Computed values

At the scalar-relativistic Hartree-Fock level, a neutral As atom interacting with a neutral Xe atom in vacuum (lowest electronic state found, relative to the separated-atom limit) (remark: not checked against measurements) shows an interatomic potential at 0.3 Å of 10486.1 eV, an interatomic potential at 0.35 Å of 7131.4 eV, an interatomic potential at 0.4 Å of 4988.0 eV, an interatomic potential at 0.45 Å of 3514.0 eV, an interatomic potential at 0.5 Å of 2557.2 eV and an interatomic potential at 0.6 Å of 1459.4 eV.